Calculated properties

[HISS+SOC] Cd2HgSSe2 [P3m1, No. 156]: electron effective mass m* = 0.10 mₑ
[DFT (LDA)] BeGePAs [I212121, No. 24]: electron effective mass m* = 0.31 mₑ
[DFT-PBEsol] InGa5ScN7 [R3m, No. 160]: electron effective mass m* = 0.16 mₑ
[DFT (r2SCAN)] B6As5N [P31m]: electron effective mass m* = 0.32 mₑ